Calculated properties

| Crystal | Symmetry | System | Method | Remark | Result |
|---|---|---|---|---|---|
| Si(111) with every top Si atom bearing a single F | - | etch step (*Si)3Si• + Br2(g) → (*Si)3SiBr + Br(g) (the dangling bond taking Br from Br2), A = 1.15 nm² per surface cell | HSE06-D3(BJ)//r²SCAN+rVV10 with a CCSD(T) cluster correction | not checked against measurements | product desorption energy 0.04 eV |
| monoclinic As2Se3 | P21/c | interstitial Ta, in the growth that favours it most, with chemical potentials relative to the elements of -2.36 eV for Ta | r²SCAN+rVV10 with HSE06 band edges | a lower state may be missing; not checked against measurements | formation energy at the VBM for charge state +3 1.19 eV; formation energy at the VBM for charge state +2 1.83 eV; formation energy at the VBM for charge state +1 1.68 eV; formation energy at the VBM for charge state 0 2.85 eV; formation energy at the VBM for charge state -1 3.93 eV; formation energy at the VBM for charge state -2 5.86 eV |